First-principles data

We ran r²SCAN on rhombohedral BaNbF₆ [R-3m] and found that its first-order pressure coefficient of the electronic gap is -1.8 meV/GPa, its theoretical change in band gap per unit volumetric strain is 0.10 eV, its theoretical rate of change of the minimum vertical gap with the natural logarithm of volume is -0.07 eV, its volume dependence of the magnetic moment, ∂ln m/∂ln V is 0.02 and its inverse volume compressibility is 56.3 GPa.